Computed values

1. NiSi<sub>2</sub> (Fm-3m), Ge on Si's site near Si on Ni's site: PBEsol (remark: not checked against measurements; the real crystal may never be dilute in its defects) formation energy relative to that of Ge on Ni's site -0.60 eV